Simulation summary

A Si atom (in ClHSi; bonded to H and Cl, and to 3 Co of the surface) of reacted SiH3Cl (split into ClH2Si (on Co) and H (on Co)) on bare Co(0001) surface (areal coverage of 1.19 per square nanometer) was studied in r2SCAN ΔSCF on r2SCAN+rVV10 geometries (remark: not checked against measurements; other products may be lower), where its vacuum-referenced Si 2p3/2 BE shift (adsorbate-free substrate's work function added) from the gas-phase SiH₃Cl value for Si with bonds to 3 H and Cl equals -2.71 eV, its initial-state part of the Si 2p3/2 shift (relative to Si bonded to 3 H and Cl in gaseous SiH3Cl, after adding the adsorbate-free surface's work function) equals 1.01 eV and its final-state (screening) part of the Si 2p3/2 shift (relative to Si bonded to 3 H and Cl in gaseous SiH3Cl, after adding the adsorbate-free surface's work function) equals -3.72 eV. A Si atom (bonded to 3 H and N) of intact adsorbed trisilylamine on clean c-TaN(100) with a distorted structure (areal coverage of 0.65 per square nanometer) was studied in RPBE ΔSCF on r2SCAN+rVV10 geometries (remark: not checked against measurements; the thin slab distorts; the surface is metastable, as it has a lower form; the slab is probably too thin, so it may be 0.4 eV off; at best metastable, as a reacted form is lower; a bond of the surface opens), where its vacuum-referenced Si 2p3/2 BE shift (adsorbate-free substrate's work function added) from the gas-phase SiH₃(NSi₂H₆) value for Si with bonds to 3 H and N equals -2.33 eV. Within PBEsol ΔSCF on r2SCAN+rVV10 geometries, a Si atom (in a molecule with no bond to the surface; bonded to N and 3 C) of intact adsorbed SiMe3(NEt2) on hydroxylated α-Al₂O₃(0001) termination with 15.3 μ-OH/nm² (areal coverage of 0.73 per square nanometer) (remark: not checked against measurements) is found to have a core-level Si 2p3/2 binding-energy shift (relative to Si bonded to N and 3 C in gaseous SiMe3(NEt2)) of -0.63 eV. Within PBEsol ΔSCF on r2SCAN+rVV10 geometries, a Si atom (bonded to 2 H and 2 N, and to N of the surface) of intact adsorbed SiH2(NEt2)2 on bare β-Si3N4(0001) (coverage 0.67 per nm²) (remark: not checked against measurements; the surface is metastable, as it has a lower form; partly dissociated, with a bond stretched by over 18%; at best metastable, as a reacted form is lower) is found to have a Si 2p3/2 core-level binding-energy shift relative to Si bonded to 2 H and 2 N in gaseous SiH2(NEt2)2 of 0.61 eV. A Si atom (in C3H9OSi; bonded to O and 3 C) of reacted SiMe3(OH) (split into C3H9OSi (on Hf) and H (on O)) on pristine (-111) facet of m-HfO₂ (areal coverage of 0.76 per square nanometer) was studied in HSE06 ΔSCF on r2SCAN+rVV10 geometries (remark: not checked against measurements; other products may be lower), where its core-level Si 2p3/2 binding-energy shift (relative to Si bonded to O and 3 C in gaseous SiMe3(OH)) equals -1.06 eV.